Calculated properties

We ran SevenNet-0 (machine-learned potential) on Al₆PtCo in R3m and found that its second-order elastic constant C44 is 26.34 GPa, its Hill-averaged Poisson ratio is 0.372, its longitudinal sound speed in the polycrystalline material is 5.051 km s⁻¹, its polycrystalline transverse sound velocity is 2.277 km s⁻¹ and its elastic Debye temperature θ_D is 307.1 K.